DFT results

β-Ga2O3 (C2/m, no. 12), N atom occupying an O lattice site next to a N atom occupying an O lattice site, charge 0, on the O site with 3 Ga at 1.84 to 1.94 Å, atom: Ga with 3 O at 1.84 to 1.87 Å and 1 N at 1.94 Å, 1.9 Å from the defect by r²SCAN → ground-state q_Bader(Ga) 1.83 e, shift in the QTAIM atomic charge of Ga from its value in the defect-free crystal -0.08 e
bare GaAs(110) surface, surface Ga atom (bonded to 3 As, and to Br of the adsorbate; 0.2 Å below the adsorbate-free surface's top heavy atom) beside reacted HBr (split into Br (on Ga) and H (on As)), 0.74 nm⁻² coverage by r2SCAN on r2SCAN+rVV10 geometries (remark: other products may be lower) → Bader atomic charge q(Ga) in the electronic ground state 0.84 e, Bader charge on Ga in the core-hole state, including the charge of the hole 0.81 e
wurtzite GaN (P63mc, no. 186), Si atom occupying a Ga lattice site next to F at an interstitial site, q = 0 by r²SCAN → average net Bader charge of 2 gallium atoms at a distance of 3.4 Å from the defect centre 1.62 e, Bader partial charge q on one gallium atom lying 3.5 Å from the defect center 1.61 e, average net Bader charge of 2 gallium atoms at a distance of 4.8 Å from the defect centre 1.61 e